Computed values

compound  space group  system  theory  substitution energy E_sub [eV]
C1 Ge3 Si4  R3m, no. 160  P atom occupying a Si lattice site (next to 1 C), 1 out of 16  MACE-MPA-0 (machine-learned potential)  -0.2